B3LYP-D4/C-PCM gives the second intermediate in the aqueous cleavage of the Si-O bond of SiF3-OB(OH)3⁻ (a cluster model of borosilicate glass) by HF with H3O⁺ (3 further explicit waters, etchant at 1 mol/L, its parts already together, associative path; at this point: adduct) an internuclear distance of the scissile Si–O bond to the leaving group of 1.691 Å.
B3LYP-D4/C-PCM gives the second transition state in the aqueous cleavage of the Si-O bond of Si(OH)2-O in the ring Si(OH)2O(SiH2O)3 (a cluster model of SiO2) by H3PO4 (3 further explicit waters, etchant at 1 mol/L, associative path; at this point: H transfer) an internuclear distance of the scissile Si–O bond to the leaving group of 1.856 Å and an unsigned wavenumber of the imaginary mode of 565 cm-1.
B3LYP-D4/C-PCM gives the first transition state in the aqueous cleavage of the Si-O bond of Si(OH)3-OAs(OH)2 (a cluster model of arsenic-doped oxide) by water (3 further explicit waters, in pure water, associative path; at this point: Si-O forms) an internuclear distance of the scissile Si–O bond to the leaving group of 1.688 Å, an unsigned wavenumber of the imaginary mode of 136 cm-1, an internuclear distance of the nascent Si–O bond of 2.379 Å and a ∠(forming bond, bond to LG) of 176 °.
B3LYP-D4/C-PCM gives the third transition state for Si–O bond cleavage in Si(OSiH3)2(OH)-OH (SiO2 cluster model) by H3PO4 in water (3 further explicit waters, etchant at 1 mol/L, associative path; at this point: Si-O breaks) an internuclear distance of the scissile Si–O bond to the leaving group of 2.344 Å and an unsigned wavenumber of the imaginary mode of 104 cm-1.
B3LYP-D4/C-PCM predicts that the fourth transition state in the aqueous cleavage of the Si-O bond of SiF3-OSi(NH2)3 (a cluster model of silicon oxynitride) by F⁻ (3 further explicit waters, etchant at 1 mol/L, associative path; at this point: Si-O breaks) has an internuclear distance of the scissile Si–O bond to the leaving group of 2.885 Å and an unsigned wavenumber of the imaginary mode of 74 cm-1.
ωB97X-D3(BJ) predicts that the gas-phase protolysis Si(CH3)3(N(CH3)2) + HCOOH → Si(CH3)2(N(CH3)2)(OCHO) + CH4 has a length of the newly formed Si–O bond in the first product of 1.72 Å, a Mayer bond order of the new Si-O bond in the first product of 0.99, a Hirshfeld charge q(Si) in the first product of 0.46 e, an interatomic distance R(H-C) of the newly created bond in the second product of 1.10 Å and a second-product Mayer bond order for the newly created H–C bond of 1.00.
B3LYP-D4/C-PCM predicts that the third transition state for Si–O bond cleavage in Si(OSiH3)3-OSiH3 (SiO2 cluster model) by H3PO4 in water (3 further explicit waters, etchant at 1 mol/L, associative path; at this point: Si-O breaks) has an internuclear distance of the scissile Si–O bond to the leaving group of 2.227 Å and an unsigned wavenumber of the imaginary mode of 97 cm-1.
B3LYP-D4/C-PCM predicts that the second transition state in the aqueous cleavage of the Si-O bond of SiF3-OSi(OH)3 (a cluster model of SiO2) by water (helped by ethylenediamine) (3 further explicit waters, etchant at 1 mol/L, associative path; at this point: 2 H transfers) has an internuclear distance of the scissile Si–O bond to the leaving group of 1.633 Å and an unsigned wavenumber of the imaginary mode of 898 cm-1.
B3LYP-D4/C-PCM gives the first transition state (TS1) along the pathway by which HF breaks the Si–O bond of Si(OSiH3)3-OH (a cluster representing SiO2) in water (3 further explicit waters, etchant at 1 mol/L, associative path; at this point: Si-F forms and 2 H transfers) an internuclear distance of the scissile Si–O bond to the leaving group of 1.663 Å, an unsigned wavenumber of the imaginary mode of 159 cm-1, an internuclear distance of the nascent Si–F bond of 2.101 Å and a ∠(forming bond, bond to LG) of 81 °.
B3LYP-D4/C-PCM gives the first intermediate in the aqueous cleavage of the Si-O bond of Si(OSiH3)2(NH2)-OSiH3 (a cluster model of silicon oxynitride) by H3PO4 (3 further explicit waters, etchant at 1 mol/L, associative path; at this point: adduct) an internuclear distance of the scissile Si–O bond to the leaving group of 1.650 Å.
ωB97X-D3(BJ) gives the transition state of the gas-phase ligand exchange Cu(acac)2 + SiH2Cl2 → CuH(acac) + SiHCl2OC(CH3)(CHC(CH3)(O)) (doublet path; acac: acetylacetonate) a distance between the Si and O atoms of the bond being made of 1.92 Å and a Mayer bond order (MBO) of the Si–O bond being formed of 0.65.
ωB97X-D3(BJ) predicts that the transition state for Si(CH3)3(OCH3) + Si(OH)(OSiH3)3 → Si(CH3)3(OSi(OSiH3)3) + CH3OH in the gas phase (singlet path; second reactant: a molecular model of a lone silanol; surface modeled: silica) has a d(Si–O) of the breaking bond of 1.87 Å, a MBO(Si–O) for the breaking bond of 0.68, a d(H–O) of the breaking bond of 1.44 Å, a MBO(H–O) for the breaking bond of 0.19, a distance between the Si and O atoms of the bond being made of 2.07 Å and a Mayer bond order (MBO) of the Si–O bond being formed of 0.49.
B3LYP-D4/C-PCM gives the first transition state in the aqueous cleavage of the Si-O bond of Si(OH)F2-OH by OH⁻ (3 further explicit waters, etchant at 1 mol/L, associative path; at this point: Si-O forms and H transfer) an internuclear distance of the scissile Si–O bond to the leaving group of 1.620 Å, an unsigned wavenumber of the imaginary mode of 113 cm-1, an internuclear distance of the nascent Si–O bond of 2.293 Å and a ∠(forming bond, bond to LG) of 87 °.
B3LYP-D4/C-PCM predicts that the first intermediate in the aqueous cleavage of the Si-O bond of Si(NHSiH3)2(OH)-OSiH3 (a cluster model of silicon oxynitride) by HF with H3O⁺ (3 further explicit waters, etchant at 1 mol/L, its parts already together, associative path; at this point: adduct) has an internuclear distance of the scissile Si–O bond to the leaving group of 1.657 Å, a new Si–F bond length of 1.735 Å and an angle of the new bond relative to the bond to the leaving group of 93 °.
B3LYP-D4/C-PCM gives the second transition state in the aqueous cleavage of the Si-O bond of Si(OH)2F-OSiH3 (a cluster model of SiO2) by H2O2 (keeping its O-O bond) (3 further explicit waters, etchant at 1 mol/L, associative path; at this point: H transfer) an internuclear distance of the scissile Si–O bond to the leaving group of 1.843 Å and an unsigned wavenumber of the imaginary mode of 546 cm-1.
B3LYP-D4/C-PCM predicts that the second transition state in the aqueous cleavage of the Si-O bond of Si(CH3)(OH)2-OSiH3 (a cluster model of a low-k organosilicate) by HF with H3PO4 (3 further explicit waters, etchant at 1 mol/L, its parts already together, associative path; at this point: H transfer) has an internuclear distance of the scissile Si–O bond to the leaving group of 1.872 Å and an unsigned wavenumber of the imaginary mode of 576 cm-1.
B3LYP-D4/C-PCM predicts that the first transition state in the aqueous cleavage of the Si-O bond of SiF3-OSi(OH)F2 (a cluster model of SiO2) by H3PO4 (3 further explicit waters, etchant at 1 mol/L, associative path; at this point: Si-O forms and H transfer) (remark: the vibrations don't confirm a saddle) has an internuclear distance of the scissile Si–O bond to the leaving group of 1.605 Å, an internuclear distance of the nascent Si–O bond of 2.384 Å and a ∠(forming bond, bond to LG) of 82 °.
B3LYP-D4/C-PCM predicts that the first intermediate in the aqueous cleavage of the Si-O bond of Si(C3H7)(OH)2-OSiH3 (a cluster model of a low-k film or a silane's monolayer) by HF with H3O⁺ (3 further explicit waters, etchant at 1 mol/L, its parts already together, associative path; at this point: adduct) has an internuclear distance of the scissile Si–O bond to the leaving group of 1.653 Å, a new Si–F bond length of 1.709 Å and an angle of the new bond relative to the bond to the leaving group of 94 °.
B3LYP-D4/C-PCM gives the second transition state in the aqueous cleavage of the Si-O bond of Si(CH3)-O at a corner of the cage Si4O6, whose other corners bear H (a cluster model of a low-k organosilicate) by F⁻ (3 further explicit waters, etchant at 1 mol/L, associative path; at this point: Si-O breaks) an internuclear distance of the scissile Si–O bond to the leaving group of 2.215 Å and an unsigned wavenumber of the imaginary mode of 152 cm-1.
B3LYP-D4/C-PCM gives the third transition state in the aqueous cleavage of the Si-O bond of Si(OH)2-O in the ring Si(OH)2O(Si(OH)2O)3 (a cluster model of SiO2) by acid hydrolysis with H3O⁺ (3 further explicit waters, etchant at 1 mol/L, associative path; at this point: Si-O breaks and H transfer) an internuclear distance of the scissile Si–O bond to the leaving group of 2.249 Å and an unsigned wavenumber of the imaginary mode of 139 cm-1.
B3LYP-D4/C-PCM predicts that the first intermediate in the aqueous cleavage of the Si-O bond of Si(OSiH3)3-OH (a cluster model of SiO2) by HF with H3PO4 (3 further explicit waters, etchant at 1 mol/L, its parts already together, associative path; at this point: adduct) has an internuclear distance of the scissile Si–O bond to the leaving group of 1.704 Å, a new Si–F bond length of 1.743 Å and an angle of the new bond relative to the bond to the leaving group of 88 °.
B3LYP-D4/C-PCM gives the intermediate in the aqueous cleavage of the Si-O bond of Si(OH)2F-OSiH3 (a cluster model of SiO2) by HF2⁻ with NH4⁺ (3 further explicit waters, etchant at 1 mol/L, its parts already together, associative path; at this point: adduct) an internuclear distance of the scissile Si–O bond to the leaving group of 1.659 Å.
B3LYP-D4/C-PCM predicts that the fourth transition state in the aqueous cleavage of the Si-O bond of Si-OH at a corner of the cage Si4O6, whose other corners bear H (a cluster model of SiO2) by HF (3 further explicit waters, etchant at 1 mol/L, associative path; at this point: Si-O breaks and H transfer) has an internuclear distance of the scissile Si–O bond to the leaving group of 3.010 Å and an unsigned wavenumber of the imaginary mode of 61 cm-1.
B3LYP-D4/C-PCM predicts that the second intermediate in the aqueous cleavage of the Si-O bond of Si(OH)2-O in the ring Si(OH)2O(SiH2O)3 (a cluster model of SiO2) by HF (3 further explicit waters, etchant at 1 mol/L, associative path; at this point: adduct) has an internuclear distance of the scissile Si–O bond to the leaving group of 1.955 Å, a new Si–F bond length of 1.683 Å and an angle of the new bond relative to the bond to the leaving group of 176 °.